DFT results

ordered CdTe$_{0.5}$S$_{0.5}$ (P3m1)
functional: r²SCAN+SOC
r2SCAN+SOC band gap: 0.23 eV

BaAcAgS$_3$ (Cmcm)
functional: r²SCAN+SOC
r2SCAN+SOC band gap: 2.32 eV

inverse spinel Mg2TiO4 (Imma)
functional: r²SCAN+SOC
r2SCAN+SOC band gap: 3.13 eV

KReO$_4$ (I4$_1$/a)
functional: r²SCAN+SOC
r2SCAN+SOC band gap: 4.55 eV

(Br$_3$)(AsF$_6$) (P$\bar{1}$)
functional: r²SCAN+SOC
r2SCAN+SOC band gap: 1.99 eV

CoTeBr (R3m)
functional: r²SCAN+SOC
r2SCAN+SOC band gap: 0.77 eV

AlTe (Fmm2)
functional: r²SCAN+SOC
r2SCAN+SOC band gap: 1.13 eV

CsSCN (Pnma)
functional: r²SCAN+SOC
r2SCAN+SOC band gap: 4.69 eV